Simulation summary

We ran RPBE//rev-vdW-DF2 on the reaction Si3H8* → SiH3SiH2SiH2* + H* on Si-terminated PtSi(011) (axes b < a < c) precovered with 3.8 CH2CHCH2 per nm² (lateral cell area: 1.58 nm²) (remark: the saddle has no imaginary mode on a rigid slab) and found that its reverse activation barrier from the separately adsorbed products is 1.84 eV and its energy of the transition state relative to the gas-phase reactant is 1.75 eV.
When the surface reaction N2O(ads) → NO(ads) + N(ads) on Ir(111) precovered with 1.9 ethylcyclopentadienyl groups per nm² (lateral cell area: 1.61 nm²) is calculated with optB88-vdW//rev-vdW-DF2 (remark: the same calculation in rev-vdW-DF2 missed its lab check on clean surfaces' barriers; the layer rearranges into a lower form than its reference), the reverse activation barrier from the separately adsorbed products is 1.58 eV.
We ran rev-vdW-DF2 on the reaction SiCl2* → SiCl* + Cl* on Si-terminated Mo3Si(110) precovered with 14.8 Si per nm² (1.35 nm² cell) (remark: this method missed its lab check on clean surfaces' barriers; the surface itself rearranges; the layer rearranges into a higher form than its reference, and a lower one may exist; the layer has a lower arrangement that the search missed) and found that its reverse activation barrier from the separately adsorbed products is 0.45 eV.
When the reaction AlH(CH3)2* → Al(CH3)2* + H* on Al/Co-terminated CoAl(110) precovered with 6.6 CH3 per nm² (0.91 nm² cell) is calculated with r2SCAN+rVV10//rev-vdW-DF2 (remark: the same calculation in rev-vdW-DF2 missed its lab check on clean surfaces' barriers; the layer rearranges into a higher form than its reference, and a lower one may exist; an adsorbed state may be short-lived; the slab's lower magnetic state isn't used), the reverse activation barrier from the separately adsorbed products is 0.14 eV.
When the reaction AlH(CH3)2* → AlH(CH3)* + CH3* on Al/Ir-terminated IrAl(110) precovered with 3.9 Al per nm² (1.02 nm² cell) is calculated with RPBE//rev-vdW-DF2 (remark: an adsorbed state may be short-lived; the saddle is mainly another motion than the bond's breaking), the reverse activation barrier from the separately adsorbed products is 1.78 eV.
When the step Si2H6* + F* → SiH3SiH2* + HF* on Si-terminated TaSi2(10-12) at a pre-existing F coverage of 15.7 per nm² (lateral cell area: 1.53 nm²) is calculated with rev-vdW-DF2 (remark: this method missed its lab check on clean surfaces' barriers; the surface itself rearranges; the layer rearranges into a lower form than its reference; an adsorbed state may be short-lived; the layer has a lower arrangement that the search missed; the search may have missed a lower arrangement of the layer; may include a further rebuilding of the surface), the reverse activation barrier from the separately adsorbed products is 1.51 eV.
When the reaction Si2H6* → 2 SiH3* on Ni-terminated δ-Ni2Si(100) (axes b < a < c) precovered with 5.7 CO per nm² (lateral cell area: 1.05 nm²) is calculated with r2SCAN+rVV10//rev-vdW-DF2 (remark: the same calculation in rev-vdW-DF2 missed its lab check on clean surfaces' barriers; the layer rearranges into a higher form than its reference, and a lower one may exist), the reverse activation barrier from the separately adsorbed products is 1.29 eV, the energy of the transition state relative to the gas-phase reactant is -1.47 eV and the energy of the transition state less that on the clean surface, both relative to the gas is 1.02 eV.
We ran optB88-vdW//rev-vdW-DF2 on the reaction HCOOH* → HCO* + OH* on Rh(111) precovered with 1.9 (Cp) per nm² (1.57 nm² cell) (remark: the same calculation in rev-vdW-DF2 missed its lab check on clean surfaces' barriers) and found that its reverse activation barrier from the separately adsorbed products is 0.45 eV.
We ran optB88-vdW//rev-vdW-DF2 on the surface step Rh(CH2CHCH2)(CO)2(ads) → Rh(CH2CHCH2)(CO)(ads) + CO(ads) on Al/Rh-terminated RhAl(110) with a preadsorbed Al(CH3) coverage of 4.0 nm⁻² (lateral cell area: 1.01 nm²) (remark: the same calculation in rev-vdW-DF2 missed its lab check on clean surfaces' barriers) and found that its reverse activation barrier from the separately adsorbed products is 0.89 eV, its energy of the transition state relative to the gas-phase reactant is -2.46 eV and its energy of the transition state less that on the clean surface, both relative to the gas is 0.17 eV.
We ran RPBE//rev-vdW-DF2 on the reaction SiH3CH3* → SiH2CH3* + H* on Si-terminated MnP-type RhSi(011) (axes b < a < c) precovered with 4.4 PF3 per nm² (lateral cell area: 1.58 nm²) and found that its reverse activation barrier from the separately adsorbed products is 0.31 eV.
When decomposition of adsorbed CH3OH to adsorbed CH3 and adsorbed OH on Mo(110) with 6.2 preadsorbed I atoms per nm² (lateral cell area: 1.12 nm²) is calculated with RPBE//rev-vdW-DF2 (remark: only an estimate, as no saddle converged), the reverse activation barrier from the separately adsorbed products is 1.95 eV, the energy of the transition state relative to the gas-phase reactant is 1.46 eV and the energy of the transition state less that on the clean surface, both relative to the gas is 0.48 eV.
When AlH(CH3)2* → AlH(CH3)* + CH3* on acac-precovered (2.4 nm⁻²) Al/Ni-terminated NiAl(110) (1.64 nm² cell, acac: acetylacetonate) is calculated with r2SCAN+rVV10//rev-vdW-DF2 (remark: the same calculation in rev-vdW-DF2 missed its lab check on clean surfaces' barriers), the reverse activation barrier from the separately adsorbed products is 0.75 eV and the energy of the transition state relative to the gas-phase reactant is -1.57 eV.
When the reaction Ru(dmbd)* → Ru(CH3C(CH)C(CH2)CH3)* + H* on Ru/Si-terminated CsCl-type RuSi(110) precovered with 14.4 Si per nm² (0.97 nm² cell, dmbd: 2,3-dimethylbutadiene) is calculated with r2SCAN+rVV10//rev-vdW-DF2 (remark: the same calculation in rev-vdW-DF2 missed its lab check on clean surfaces' barriers; the surface itself rearranges; an adsorbed state may be short-lived; the barrier may be too high, as the path starts above the reactants' lowest state; the layer rearranges into a higher form than its reference, and a lower one may exist; the barrier may be too low, as DFT didn't follow the whole path), the reverse activation barrier from the separately adsorbed products is 1.39 eV.
When HCOOH* → HCO* + OH* on CO-precovered Ru(10-15) (8.9 CO/nm²) (lateral cell area: 1.35 nm²) is calculated with RPBE//rev-vdW-DF2 (remark: the layer rearranges into a higher form than its reference, and a lower one may exist; the barrier may be too high, as the path starts above the reactants' lowest state; the search may have missed a lower arrangement of the layer), the reverse activation barrier from the separately adsorbed products is 1.18 eV.
When the reaction Si3H8* → SiH3SiH2* + SiH3* on Co/Si-terminated CoSi(100) precovered with 3.2 Me-amd per nm² (1.56 nm² cell, Me-amd: N,N'-dimethylacetamidinate) is calculated with r2SCAN+rVV10//rev-vdW-DF2 (remark: the same calculation in rev-vdW-DF2 missed its lab check on clean surfaces' barriers; the layer has a lower arrangement that the search missed; the barrier may be far too high, as the path may not begin at the reactant's lowest pose; the barrier may be too low, as DFT didn't follow the whole path; the slab's lower magnetic state isn't used), the reverse activation barrier from the separately adsorbed products is 2.25 eV and the energy of the transition state relative to the gas-phase reactant is 0.32 eV.
When SiH2I2(ads) → SiHI2(ads) + H(ads) on C54 TiSi2(111) (Si termination, N(CH3)2 precoverage 3.7 nm⁻²) (lateral cell area: 1.36 nm²) is calculated with RPBE//rev-vdW-DF2 (remark: the layer rearranges into a higher form than its reference, and a lower one may exist), the reverse activation barrier from the separately adsorbed products is 0.66 eV.